Calculated properties

## monoclinic AuSe<sub>2</sub> (P2<sub>1</sub>/m)
r2SCAN meta-GGA results
interband ε2 (0.5 eV): 0.06
interband ε2 (0.75 eV): 3.2
interband ε2 (1 eV): 9.8
interband ε2 (1.25 eV): 17
interband ε2 (1.5 eV): 16
interband ε2 (2 eV): 20

## trigonal La<sub>2</sub>Ag<sub>6</sub>Zn (P-3m1)
r2SCAN meta-GGA results
interband ε2 (0.5 eV): 71
interband ε2 (0.75 eV): 48
interband ε2 (1 eV): 38
interband ε2 (1.25 eV): 30
interband ε2 (1.5 eV): 25
interband ε2 (2 eV): 11

## orthorhombic Sr<sub>3</sub>Mg<sub>5</sub>Zn<sub>6</sub> (Immm)
r2SCAN meta-GGA results
interband ε2 (3 eV): 8.6
interband ε2 (5 eV): 2.7

## Ta8Ir (I4/mmm)
r2SCAN meta-GGA results
interband ε2 (0.5 eV): 134
interband ε2 (0.75 eV): 48
interband ε2 (1 eV): 34
interband ε2 (1.25 eV): 31
interband ε2 (1.5 eV): 29
interband ε2 (2 eV): 23

## AuCu3-type LuPt<sub>3</sub>
r2SCAN meta-GGA results
interband ε2 (3 eV): 19
interband ε2 (5 eV): 12

## hexagonal Zr<sub>6</sub>CuBi<sub>2</sub> (P-62m)
r2SCAN meta-GGA results
interband ε2 (0.5 eV): 40
interband ε2 (0.75 eV): 30
interband ε2 (1 eV): 31
interband ε2 (1.25 eV): 27
interband ε2 (1.5 eV): 26
interband ε2 (2 eV): 22

## tetragonal Ca<sub>2</sub>Al (I4/mmm)
r2SCAN meta-GGA results
interband ε2 (0.5 eV): 29
interband ε2 (0.75 eV): 36
interband ε2 (1 eV): 33
interband ε2 (1.25 eV): 20
interband ε2 (1.5 eV): 13
interband ε2 (2 eV): 8.2

## Ti3NbMn (C2/m)
r2SCAN meta-GGA results
interband ε2 (3 eV): 21
interband ε2 (5 eV): 9.8

## monoclinic La<sub>3</sub>Pd<sub>4</sub>Au<sub>2</sub> (C2/m)
r2SCAN meta-GGA results
interband ε2 (0.5 eV): 54
interband ε2 (0.75 eV): 30
interband ε2 (1 eV): 24
interband ε2 (1.25 eV): 19
interband ε2 (1.5 eV): 15
interband ε2 (2 eV): 14

## Y8CuSe4S3 (R-3m)
r2SCAN meta-GGA results
interband ε2 (0.5 eV): 43
interband ε2 (0.75 eV): 40
interband ε2 (1 eV): 27
interband ε2 (1.25 eV): 16
interband ε2 (1.5 eV): 10
interband ε2 (2 eV): 6.0

## orthorhombic Ca<sub>3</sub>Ag<sub>8</sub>Zn<sub>3</sub> (Immm)
r2SCAN meta-GGA results
interband ε2 (0.5 eV): 112
interband ε2 (0.75 eV): 78
interband ε2 (1 eV): 45
interband ε2 (1.25 eV): 27
interband ε2 (1.5 eV): 18
interband ε2 (2 eV): 8.4

## tetragonal V<sub>3</sub>Mo<sub>2</sub>Fe (P4/mmm)
r2SCAN meta-GGA results
interband ε2 (0.5 eV): 114
interband ε2 (0.75 eV): 83
interband ε2 (1 eV): 58
interband ε2 (1.25 eV): 50
interband ε2 (1.5 eV): 36
interband ε2 (2 eV): 30

## monoclinic Y<sub>3</sub>Au<sub>2</sub>Sn<sub>4</sub> (C2/m)
r2SCAN meta-GGA results
interband ε2 (0.5 eV): 46
interband ε2 (0.75 eV): 41
interband ε2 (1 eV): 31
interband ε2 (1.25 eV): 21
interband ε2 (1.5 eV): 18
interband ε2 (2 eV): 17

## orthorhombic Sr<sub>3</sub>Rh<sub>3</sub>Cu<sub>8</sub> (Immm)
r2SCAN meta-GGA results
interband ε2 (3 eV): 9.6
interband ε2 (5 eV): 4.1

## tetragonal LaCu<sub>4</sub>P<sub>3</sub> (P4/nmm)
r2SCAN meta-GGA results
interband ε2 (3 eV): 18
interband ε2 (5 eV): 7.8

## triclinic AgIn<sub>6</sub>Sn (P-1)
r2SCAN meta-GGA results
interband ε2 (3 eV): 6.6
interband ε2 (5 eV): 2.2